Within linear response in PBEsol, C15 ytterbium dialuminide is found to have a λ of 0.24.

Within DD-r2SCANH with spin-orbit coupling, GaCuBr₄ (P4̄2c, tetragonal) is found to have a computed band gap of 4.31 eV.